First-principles data

Compound	Space group	System	Theory	Remark	Result
a-GeSe$_2$	-	one N2 molecule, at the minimum-energy site of one simulation cell, centre 3.28 Å from the closest atom of the guest-free glass, closest contact N···Se = 3.33 Å	rev-vdW-DF2 on r2SCAN+rVV10 geometries	not checked against measurements; a learned potential made the glass	dissolution energy (referenced to the free gas, negative if favorable) -0.13 eV
monoclinic ZrO$_2$	P2$_1$/c	silicon–carbon defect pair (SiZr–CO), charge +1, spin 1/2, on the O site with 4 Zr at a mean 2.21 Å, about C1 symmetry, nucleus: O with 3 Zr at 2.07 to 2.14 Å, 2.74 Å from the atom with the most spin	PBEsol on HSE06 geometries	this charge is never the stable one	isotropic hyperfine parameter a for ¹⁷O -12.3 MHz; anisotropic part b of the ¹⁷O hyperfine interaction (A∥ = a$_{iso}$ + 2b) -3.67 MHz; nuclear quadrupole coupling constant of ¹⁷O -1.10 MHz; site spin magnetisation (Voronoi-cell integration) 0.027 electrons
aqueous cleavage of the Si-O bond of SiF-O at a corner of the cube Si8O12, whose other corners bear H (a cluster model of SiO2) by HF2⁻	-	3 additional explicit water molecules, 1 M etchant, associative mechanism	LC-ωPBE-D3(BJ)/SMD//B3LYP-D4	this method missed its lab check	relative Gibbs energy of the pre-reactive complex (25 °C, separated reactants as zero) 33.4 kJ/mol; ΔG‡(TS1) vs. separated reactants (Si–F formation, 25 °C) 49.8 kJ/mol; Gibbs free energy of the first intermediate (adduct) relative to the separated reactants at 25 °C 31.4 kJ/mol; ΔG(TS2, Si–F formation + H transfer) vs. separated reactants at 25 °C 52.5 kJ/mol; Gibbs free energy of the second intermediate (adduct) relative to the separated reactants at 25 °C 40.7 kJ/mol; Gibbs free energy of the third intermediate (adduct) relative to the separated reactants at 25 °C 27.0 kJ/mol
aqueous [WO$_2$F$_3$(H$_2$O)]⁻/[WOF$_3$(OH)$_2$]²⁻ couple	-	-	PBE0-D3(BJ)/SMD//B3LYP-D4 with no outer waters and a literature proton hydration energy	the same calculation in ωB97M-V/SMD missed its lab check; the method's mean absolute error on like measurements is 0.38 V	E° vs SHE -1.11 V
amorphous HfAl2O5	-	one Ar atom, at one cell's bottleneck, in a ring of 4 Al, 2 Hf and 6 O atoms, centred 1.37 Å from the nearest atom of the undisturbed glass, closest contact Ar to Al 2.30 Å, at the transition state	r2SCAN+rVV10	a learned potential made the glass; bonds of the glass change; the top is approximate, as no saddle converged	maximum guest harmonic frequency in the frozen-host approximation 350 cm^-1; 2nd highest guest harmonic frequency in the frozen-host approximation 230 cm^-1
wurtzite AlN	-	ruthenium dopant on an aluminum site (RuAl), charge -2, spin 3/2, about C3v symmetry, nucleus: Al with 4 N at 1.87 to 1.91 Å, 5.26 Å from the atom with the most spin, mean of 6 alike	DD-PBE0 on HSE06 geometries	the isotropic part lacks core polarization	isotropic hyperfine parameter a for ²⁷Al 1.64 MHz; b(²⁷Al) = (A$_∥$ − A$_{iso}$)/2 0.21 MHz
O_i in a-In-Ga-Zn-O (In:Ga:Zn = 3:1:1)	-	averaged over sites	HISS	a learned potential made the glass; not checked against measurements; it may sooner change its charge at most sites; a lower hop is often missed	lowest single-hop barrier (charge -2, the spare oxide ion moves on) 0.96 eV; lowest single-hop barrier (charge 0, the O-O bond passes to another pair of O) 1.75 eV
product complex of the gas-phase protolysis Hf(N(CH3)2)4 + CH3CH(CH3)OH → Hf(CH3CH(CH3)O)(N(CH3)2)3 + HN(CH3)2	-	in the singlet electronic state	r2SCAN-D4//ωB97X-D3(BJ)	not checked against measurements	H − H(separated reactants) at 298 K -139.7 kJ/mol
a-SiO$_2$ (4.1 OH/nm²)	-	etch step (*O)3SiF + HCl(g) + NH3(g) → (*O)2SiClF + *OH + NH3(g) (HCl breaking the Si-O back bond, with NH3 as the proton's relay), central Si with r(Si–F) = 1.58 Å and r(Si–O) = 1.60, 1.61, 1.63 Å before reaction, scissile bond 1.63 Å, A$_{cell}$ = 1.45 nm²	RPBE//r2SCAN+rVV10	r2SCAN+rVV10 missed its lab check on barriers; a higher saddle may lie on the way; one patch of a glass that a learned potential made; one site of one small amorphous model; the reference surface relaxed to a lower form; the saddle covers only a later part of the step; the surface is metastable, as it has a lower form	transition-state energy minus the sum of the isolated reactant energies 0.70 eV
SiH$_3$SiH$_2$SiH$_2$ adsorbed on Si-terminated IrSi(011) (b < a < c) precovered with 5.1 F nm⁻²	-	simulation cell of 1.57 nm² in the surface plane	rev-vdW-DF2	-	shortest adsorbate-to-substrate Si–Ir bond distance 2.35 Å; shortest adsorbate-to-substrate H–Ir bond distance 1.63 Å; maximum Si-H bond length within the adsorbate 1.86 Å; Si–Si bond length in the adsorbate 2.36 Å
homogeneous gas reaction in which BCl(CH$_3$)$_2$ and Al(CH$_3$)$_3$ swap ligands to yield B(CH$_3$)$_3$ and Al(CH$_3$)$_2$Cl	-	-	transition-state theory with Eckart tunneling on CCSD(T)//ωB97X-D3(BJ)	not checked against measurements; overstated, as the saddle lies below the reactants	log₁₀ of the second-order rate constant (cm³ molecule⁻¹ s⁻¹) in the infinite-pressure limit at 100 °C -13.6; log₁₀ of the second-order rate constant (cm³ molecule⁻¹ s⁻¹) in the infinite-pressure limit at 200 °C -13.9; log₁₀ of the second-order rate constant (cm³ molecule⁻¹ s⁻¹) in the infinite-pressure limit at 300 °C -14.1; log₁₀ of the second-order rate constant (cm³ molecule⁻¹ s⁻¹) in the infinite-pressure limit at 400 °C -14.1
TiN	Fm-3m	P migration by the interstitial mechanism, at rest P takes a site of N and pushes that atom out, under 1 bar of P2, as if the solution stayed dilute and no compound formed	PBEsol + harmonic transition-state theory on rescaled r2SCAN geometries and vibrations	not checked against measurements; the small cell strains the interstitial, raising its energy; the small cell strains the saddle, raising its energy; a lower path may have been missed	common logarithm of the permeability coefficient in atoms per metre per second at 100 °C -102.8; common logarithm of the permeability coefficient in atoms per metre per second at 400 °C -48.9; common logarithm of the permeability coefficient in atoms per metre per second at 800 °C -24.0
interstitial C at the coincidence interface of Si-terminated CoSi2(111) with N-terminated wurtzite AlN(000-1)	-	one solute atom per 1.10 nm², matched at 9:13 surface cells, rotated by 13.9°, AlN strained by 0.7% and 0.7%	RPBE	the same calculation in r2SCAN missed its lab check; an idealized interface, with no sites tried inside the AlN; it's nearly two separate defects in one place; on the faces it's nearly two separate defects; the conductor would break within itself first	Rice-Wang change in work of separation per solute atom, solute on the CoSi$_2$ fracture surface (negative if embrittling) 0.80 eV
prereaction complex for gas-phase formation of Ni(OH)$_2$ and HCl from Ni(OH)Cl and H$_2$O by protonolysis	-	triplet state	r2SCAN-D4//ωB97X-D3(BJ)	not checked against measurements	H − H(separated reactants) at 298 K -74.9 kJ/mol
Ir(CH$_2$CHCH$_2$)(CO)$_3$* → Ir(CH$_2$CHCH$_2$)(CO)$_2$* + CO* on NH-precovered Ir(211) (7.7 NH/nm²)	-	simulation cell of 1.82 nm² in the surface plane	optB88-vdW//rev-vdW-DF2	the same calculation in rev-vdW-DF2 missed its lab check on clean surfaces' barriers; an adsorbed state may be short-lived; it may split as it lands	barrier height from the adsorbed reactant to the transition state 0.01 eV
ferroelectric LiNbO$_3$	-	platinum interstitial ($\mathrm{Pt_{i}}$)	G₀W₀@r2SCAN + r2SCAN relaxation energies	a lower state may be missing; spin-orbit coupling matters here, and is left out; less sure for a partly filled d or f shell; the host's gap is unsure; the guest may have taken a host atom's site; not converged with the cell's size; not checked against measurements	transition level ε(+2/0) measured from the VBM 3.42 eV